DFT results

With r2SCAN, we obtain for SrZrNi$_{2}$As$_{2}$ (space group #194) a shear modulus of 51 GPa and a Young's modulus of 133 GPa.
Calculations on AcMg$_{6}$Au$_{4}$ (space group #187) with r2SCAN yield a shear modulus of 24 GPa and a Young's modulus of 65 GPa.
With r2SCAN, we obtain for Ti$_{2}$GeN (space group #194) a shear modulus of 95 GPa and a Young's modulus of 242 GPa.
With r2SCAN, we obtain for Li2Ni12P7 (space group P-6) a shear modulus of 51 GPa and a Young's modulus of 140 GPa.
Calculations on Na3NiF6 (space group P21/c) with r2SCAN yield a shear modulus of 27 GPa and a Young's modulus of 69 GPa.
Calculations on RbAu2Bi4 (space group P42/mnm) with r2SCAN+rVV10 yield a shear modulus of 15 GPa and a Young's modulus of 42 GPa.
With r2SCAN, we obtain for PaCr2B6 (space group Immm) a shear modulus of 230 GPa and a Young's modulus of 538 GPa.
With r2SCAN, we obtain for Ti$_{2}$Ni$_{3}$Ge (space group #194) a shear modulus of 91 GPa and a Young's modulus of 236 GPa.
Calculations on Sc$_{5}$Se$_{8}$ (space group #12) with PBEsol yield a shear modulus of 21 GPa and a Young's modulus of 55 GPa.
Calculations on Mn$_{2}$Pd$_{5}$Au$_{5}$ (space group #12) with r2SCAN+rVV10 yield a shear modulus of 53 GPa and a Young's modulus of 144 GPa.
Calculations on CaCo$_{3}$Si$_{2}$ (space group #74) with r2SCAN yield a shear modulus of 94 GPa and a Young's modulus of 232 GPa.
Calculations on Cu2Au5In (space group P4/mmm) with r2SCAN yield a shear modulus of 15 GPa and a Young's modulus of 44 GPa.
With r2SCAN, we obtain for NbNi$_{6}$Te$_{2}$ (space group #119) a shear modulus of 40 GPa and a Young's modulus of 108 GPa.
With r2SCAN+rVV10, we obtain for Sn3Te2Se (space group P-3m1) a shear modulus of 32 GPa and a Young's modulus of 79 GPa.
With r2SCAN+rVV10, we obtain for Pb5Bi4 (space group C2/m) a shear modulus of 10 GPa and a Young's modulus of 27 GPa.
With r2SCAN, we obtain for AlZr$_{7}$N$_{8}$ (space group #225) a shear modulus of 150 GPa and a Young's modulus of 379 GPa.
Calculations on phosphorus(III) oxide (P$_{4}$O$_{6}$) (space group #217) with r2SCAN+rVV10 yield a shear modulus of 3 GPa and a Young's modulus of 8 GPa.
Calculations on NbGe (space group #71) with r2SCAN yield a shear modulus of 76 GPa and a Young's modulus of 195 GPa.
Calculations on LaNi4Sb3O12 (space group P1) with r2SCAN yield a shear modulus of 66 GPa and a Young's modulus of 168 GPa.
Calculations on Sr$_{3}$CaTi$_{4}$O$_{12}$ (space group #6) with r2SCAN yield a shear modulus of 83 GPa and a Young's modulus of 211 GPa.
With r2SCAN+rVV10, we obtain for Sb$_{5}$Se$_{8}$ (space group #216) a shear modulus of 4 GPa and a Young's modulus of 12 GPa.
With r2SCAN, we obtain for ScTiN (space group #62) a shear modulus of 48 GPa and a Young's modulus of 127 GPa.
Calculations on molybdenum sulfoselenide (MoSeS) (space group #62) with r2SCAN+D4 yield a shear modulus of 34 GPa and a Young's modulus of 83 GPa.
Calculations on Bi$_{2}$O$_{2}$(SO$_{4}$) (space group #15) with r2SCAN+rVV10 yield a shear modulus of 44 GPa and a Young's modulus of 116 GPa.